DFT results

Calculations on interstitial Cl in epsilon-Ag3Sn (Pmmn) with r2SCAN yield a binding energy of a single interstitial Cl atom of -1.23 eV, a partial atomic volume of a single added Cl atom of 40.0 Å³ and a Cl-induced change in net cell magnetic moment (one atom added) of 0.00 Bohr magnetons.
With r2SCAN, we obtain for a Cl interstitial (Clᵢ) in C₄Hf₈N (R3̄m, rhombohedral) a binding energy of a single interstitial Cl atom of 1.38 eV, a partial atomic volume of a single added Cl atom of 12.6 Å³ and a Cl-induced change in net cell magnetic moment (one atom added) of 0.00 Bohr magnetons.
With r2SCAN, we obtain for a Cl interstitial (Clᵢ) in B₂Co₉Ge₄ (I4̄2m, tetragonal) (remark: with the framework broken) a binding energy of a single interstitial Cl atom of -3.31 eV.
Calculations on a Cl interstitial (Clᵢ) in C₅Nb₂Ta₄ (C2/m, monoclinic) with r2SCAN yield a binding energy of a single interstitial Cl atom of -2.55 eV, a partial atomic volume of a single added Cl atom of 15.0 Å³ and a Cl-induced change in net cell magnetic moment (one atom added) of 0.00 Bohr magnetons.
Calculations on a Cl interstitial (Clᵢ) in ordered W₀.₈₇₅Mo₀.₁₂₅ (Im3̄m, cubic) with r2SCAN yield a binding energy of a single interstitial Cl atom of -7.77 eV, a partial atomic volume of a single added Cl atom of 19.5 Å³ and a Cl-induced change in net cell magnetic moment (one atom added) of 0.00 Bohr magnetons.
With r2SCAN+rVV10, we obtain for a Cl interstitial (Clᵢ) in In₂Te (P3̄m1, trigonal) (remark: with the framework broken) a binding energy of a single interstitial Cl atom of 1.00 eV.
Calculations on a Cl interstitial (Clᵢ) in ordered Sn₀.₁₂₅Ge₀.₈₇₅ (P4̄3m, cubic) with r2SCAN (remark: with the framework broken) yield a binding energy of a single interstitial Cl atom of -1.24 eV.
With r2SCAN, we obtain for a Cl interstitial (Clᵢ) in MnNi₅ (Cmmm, orthorhombic) (remark: with the framework broken) a binding energy of a single interstitial Cl atom of -3.65 eV.
With r2SCAN, we obtain for a Cl interstitial (Clᵢ) in AlGa₆La₂ (P3̄m1, trigonal) (remark: with the framework broken) a binding energy of a single interstitial Cl atom of -0.40 eV.
Calculations on a Cl interstitial (Clᵢ) in CGaTi₆ (R3̄, rhombohedral) with r2SCAN yield a binding energy of a single interstitial Cl atom of -0.08 eV, a partial atomic volume of a single added Cl atom of 19.2 Å³ and a Cl-induced change in net cell magnetic moment (one atom added) of -4.65 Bohr magnetons.
With r2SCAN, we obtain for a Cl interstitial (Clᵢ) in cubic Al₃Ti a binding energy of a single interstitial Cl atom of -4.20 eV, a partial atomic volume of a single added Cl atom of 29.8 Å³ and a Cl-induced change in net cell magnetic moment (one atom added) of 0.00 Bohr magnetons.
With r2SCAN, we obtain for a Cl interstitial (Clᵢ) in Ga₄LaSr (P6/mmm, hexagonal) a binding energy of a single interstitial Cl atom of 1.51 eV, a partial atomic volume of a single added Cl atom of 22.7 Å³ and a Cl-induced change in net cell magnetic moment (one atom added) of 0.00 Bohr magnetons.